Computed values

Hf2 S1 Se2 Te3 Zr1 (space group Cm) by optB88-vdW (remark: doubtful: it includes the strain energy of another functional's geometry) -> formation energy -1.24 eV per atom
cubic boron monoarsenide(110) surface, 15.3 Å film by HSE06 -> electron affinity 4.48 eV
ordered Al$_{0.5}$InGa$_{0.5}$O$_3$ (space group R3) by MACE-MPA-0 (machine-learned potential) -> formation energy -2.11 eV per atom
ordered Hf$_{0.5}$Ti$_{0.5}$S$_2$ (space group Cmmm), vanadium substitutional on Hf, 1 in 4 by vdW-DF-cx (remark: doubtful: it includes the strain energy of another functional's geometry) -> substitution energy 2.26 eV
Ge1 N4 Si2 (space group I-42d), Al substitutional on Ge, 1 in 4 by r2SCAN (remark: doubtful: it includes the strain energy of another functional's geometry) -> substitution energy -1.55 eV
Au4Pb2AsP2Sb (space group Cm) by PBEsol -> density 10.22 g/cm³, mean distance to the nearest neighbour 2.457 Å, lattice constant a 11.75 Å, lattice constant b 3.436 Å, lattice constant c 11.76 Å, β of the conventional cell 91.30 °
Mn2 P2 Sr1 (space group P-3m1) by PBEsol -> magnetic moment 0.71 μB per atom
As2 S3 Y4 (space group P-6m2) by PBEsol -> shear modulus (Hill average) 31.83 GPa, Young's modulus (Hill average) 82.78 GPa, elastic constant C11 116.0 GPa, elastic constant C12 60.91 GPa, elastic constant C13 34.06 GPa, elastic constant C33 132.5 GPa
Mo2 W5(100) surface (space group Fmmm), 4.7 Å film by PBEsol -> density of states within about 0.2 eV of the Fermi level 0.945 states/eV per atom
Ag1 Au5(100) surface (space group C2/m), 21.5 Å film by PBE -> mean distance to the nearest neighbour 2.918 Å, distance between the film's outermost nuclei 19.19 Å, shortest distance between two atoms 2.905 Å
CoNiB2 (space group Amm2), (110) surface, 5.2 Å film by PBEsol -> mean distance to the nearest neighbour 1.920 Å, distance between the film's outermost nuclei 4.028 Å, shortest distance between two atoms 1.782 Å
Cu1 Rb1 Te1(100) surface (space group P4/nmm), 7.1 Å film by PBE -> electron affinity 2.12 eV
elemental silicon(001) surface, 12.2 Å film, hydrogen-capped by PBE -> ionization energy 4.99 eV
Pb5S3Se2 (space group R-3m), (11-20) surface, 8.5 Å film by LDA (remark: doubtful: it includes the strain energy of another functional's geometry) -> surface energy 0.44 J/m²
ordered Mg$_{0.5}$Cd$_{0.5}$SO$_4$ (space group Amm2) by r2SCAN -> density 3.872 g/cm³, mean distance to the nearest neighbour 1.581 Å, lattice constant a 6.550 Å, lattice constant b 6.555 Å, lattice constant c 6.569 Å, mean distance from Mg to its 6 nearest neighbours 2.153 Å
germanium(IV) selenide(010) surface (space group Fdd2), 22.1 Å film by r2SCAN (remark: doubtful: it includes the strain energy of another functional's geometry) -> surface energy 0.25 J/m²
HgZnSeTe (space group P3m1), (11-20) surface, 8.6 Å film by LAK -> electron affinity 4.15 eV
C1 Ge1 Si2 (space group P3m1), As substitutional on Ge (site 2 of 3), 1 in 9 by PET-OMAD-S (machine-learned potential) -> substitution energy -0.11 eV
LaCuOSe (space group P4/nmm) by PBEsol -> formation energy -2.07 eV per atom
O1-nickel(IV) oxide, neutral Ni vacancy, under -0.5% of biaxial strain in the (0001) plane, 27-atom cell by PBE+D3(BJ) -> mean outward shift of the defect site's first shell of neighbours 0.101 Å, largest shift of a host atom 0.104 Å
Co1 La1 Ni4 (space group Cmmm) by PBEsol -> density of states within about 0.4 eV of the Fermi level 1.153 states/eV per atom, spin polarisation near the Fermi level -48.46 %, largest spin moment on one atom 1.341 μB
D023 ZrAl3 (space group I4/mmm), (100) surface, 8.0 Å film by PBEsol -> density of states within about 0.2 eV of the Fermi level 0.521 states/eV per atom
ordered Na$_{0.5}$Li$_{0.5}$CuO$_2$ (space group P-1) by PBE -> shear modulus (Hill average) 34.20 GPa, Young's modulus (Hill average) 87.98 GPa, highest zone-centre vibration of the computed cell 629.3 cm⁻¹, energy of mixing from NaCuO2 and LiCuO2 in the C2/m structure 22.97 meV/atom, Poisson's ratio (Hill average) 0.286, longitudinal speed of sound in a polycrystal 5.247 km/s
Zr3WRu2Si3 (space group Amm2) by PET-MAD-S 1.6 (machine-learned potential) -> volume 16.1 Å³ per atom